Calculated properties

1. PtCoO2(01-12) contact on NaInSe2(10-14): r2SCAN+rVV10 with HSE06 band edges (remark: this method failed a lab check: a barrier's change between two metals on one substrate) n-type barrier height 0.392 eV, p-type barrier height 1.39 eV
2. Fm-3m Ir(111) on Fm-3m ScN(100): r2SCAN+rVV10 with HSE06 band edges (remark: this method failed a lab check: a barrier's change between two metals on one substrate) n-type barrier height 0.102 eV, p-type barrier height 0.822 eV
3. Ti2O3(0001) contact on InGaSb2(100) [zincblende (110)]: r2SCAN+rVV10 with HSE06 band edges (remark: this method failed a lab check: a barrier's change between two metals on one substrate) n-type barrier height 0.130 eV, p-type barrier height -0.0174 eV
4. Nb2CS2–monolayer MoSSe (S side down) interface: r2SCAN+rVV10 with HSE06 band edges (remark: this method failed a lab check: a barrier's change between two contacts, against spectra) n-type barrier height 1.16 eV, p-type barrier height 0.792 eV
5. Co2MnSi(110) contact on MnO2(110): r2SCAN+rVV10 with HSE06 band edges (remark: this method failed a lab check: a barrier's change between two metals on one substrate) n-type barrier height 0.200 eV, p-type barrier height 1.57 eV
6. TiAl3(101) contact on Ca2SnO4(010): r2SCAN+rVV10 with HSE06 band edges (remark: this method failed a lab check: a barrier's change between two metals on one substrate) n-type barrier height 0.404 eV, p-type barrier height 4.07 eV
7. film of Ni(111) on MoO3(100) (molybdite structure): r2SCAN+rVV10 with HSE06 band edges n-type barrier height 0.382 eV
8. Au(110) contact on In2Se3(10-10): r2SCAN+rVV10 with HSE06 band edges (remark: this method failed a lab check: a barrier's change between two metals on one substrate) n-type barrier height 0.710 eV, p-type barrier height 1.16 eV
9. 1T-TaS2–monolayer MoS2 interface: r2SCAN+rVV10 with HSE06 band edges (remark: this method failed a lab check: a barrier's change between two contacts, against spectra) n-type barrier height 1.06 eV, p-type barrier height 1.02 eV
10. Ir2P(111) contact on RuGa2(001): r2SCAN+rVV10 with HSE06 band edges (remark: this method failed a lab check: a barrier's change between two metals on one substrate) n-type barrier height 0.861 eV, p-type barrier height -0.272 eV
11. P63/mmc Mg(0001) on I41/a BaWO4(001): r2SCAN+rVV10 with HSE06 band edges (remark: this method failed a lab check: a barrier's change between two metals on one substrate) n-type barrier height 0.792 eV, p-type barrier height 5.42 eV
12. TiRe(100) contact on GeS(100): r2SCAN+rVV10 with HSE06 band edges (remark: this method failed a lab check: a barrier's change between two metals on one substrate) n-type barrier height 0.524 eV, p-type barrier height 1.16 eV
13. EuSi2/SiGe(001) contact: r2SCAN with HSE06 band edges n-type barrier height 0.805 eV, p-type barrier height 0.230 eV
14. Fm-3m Au(110) on Fm-3m ZrO2(110): r2SCAN+rVV10 with HSE06 band edges (remark: this method failed a lab check: a barrier's change between two metals on one substrate) n-type barrier height 2.12 eV, p-type barrier height 2.87 eV; vs lab value: Au on ZrO2: Schottky barrier for electrons 3.5 eV (ALD film on (100) Si, internal photoemission)
15. WSi2(110) contact on Sr3P2O8(0001): r2SCAN+rVV10 with HSE06 band edges (remark: this method failed a lab check: a barrier's change between two metals on one substrate) n-type barrier height 4.03 eV, p-type barrier height 3.50 eV
16. IrO2(110)–monolayer ZrSe3 interface: r2SCAN+rVV10 with HSE06 band edges (remark: the sheet didn't stay whole; this method failed a lab check: a barrier's change between two contacts, against spectra) n-type barrier height 0.391 eV, p-type barrier height 0.833 eV